Calculated properties

- tetragonal Rh4YSr2Sb3 (P-4m2), neutral antimony monovacancy (V_{Sb}) (5-fold site), 30 atoms per supercell, pure elements as reference: DFT-r2SCAN E_form 3.8 eV
- Cu3Si (C2/m), neutral C interstitial, 32-atom cell, Cu-rich: DFT-PBEsol E_form 2.8 eV
- monoclinic Cu3Pd7 (C2/m), neutral palladium monovacancy (V_{Pd}) (site 2 of 4), 30-atom host supercell, Pd-rich regime: PET-OMat-S (machine-learned potential) E_form 1.3 eV
- trigonal ordered Ga0.75Al0.25As0.125Sb0.875 (P3m1), neutral gallium monovacancy (V_{Ga}) (site 2 of 6), 48 atoms per supercell, pure elements as reference: r2SCAN+D3(BJ) (remark: doubtful: it includes the strain energy of another functional's geometry) E_form 2.7 eV
- rhombohedral RhCsSe2 (R3m), neutral cesium monovacancy (V_{Cs}), 28 atoms per supercell, pure elements as reference: MACE-MPA-0 (machine-learned potential) E_form 0.6 eV
- rhombohedral Cd6S4SeTe (R3), neutral sulfur monovacancy (V_{S}) (site 1 of 2), 24 atoms per supercell, pure elements as reference: DFT-PBEsol E_form 2.7 eV
- triclinic Ga5HfMg2 (P-1), neutral magnesium monovacancy (V_{Mg}), 32 atoms per supercell, pure elements as reference: DFT-r2SCAN (remark: doubtful) E_form -0.2 eV
- hexagonal PdCaO3 (P6322), neutral calcium self-interstitial (Ca_{i}), 30 atoms per supercell, pure elements as reference: DFT-PBEsol E_form -3.1 eV
- monoclinic Pt7Hf (C2/m), neutral nitrogen in an interstitial position (N_{i}), 32-atom host supercell, Pt-rich regime: r2SCAN-L (remark: doubtful: it includes the strain energy of another functional's geometry) E_form 2.9 eV
- tetragonal NbZr2LaO8 (I-4), neutral lithium in an interstitial position (Li_{i}), 24 atoms per supercell, pure elements as reference: DFT-r2SCAN E_form 0.3 eV
- rhombohedral GaSb (R-3m), neutral gallium monovacancy (V_{Ga}), 28-atom host supercell, Ga-rich regime: optPBE-vdW E_form 1.5 eV
- Ba2PoMnO6 (Fm-3m), neutral Po vacancy, 40-atom cell, from the pure elements: DFT-PBEsol (remark: not the ground state) E_form 4.5 eV
- monoclinic ordered Ge2.5Si4.5C (Pm), neutral carbon monovacancy (V_{C}) (next to 4 Si), 32 atoms per supercell, pure elements as reference: rev-vdW-DF2 (remark: doubtful: it includes the strain energy of another functional's geometry) E_form 0.8 eV
- trigonal La2BaSe3 (P-3m1), neutral selenium monovacancy (V_{Se}) (next to 3 Ba and 3 La), 24 atoms per supercell, pure elements as reference: PET-MAD-S 1.6 (machine-learned potential) E_form 5.1 eV
- triclinic In7As6Sb (P1), neutral indium monovacancy (V_{In}) (site 1 of 7), 28 atoms per supercell, pure elements as reference: PET-OMat-S (machine-learned potential) E_form 2.8 eV
- orthorhombic PdLa3 (Cmcm), neutral lanthanum monovacancy (V_{La}) (14-fold site), 24-atom host supercell, Pd-rich regime: DFT-r2SCAN E_form 1.1 eV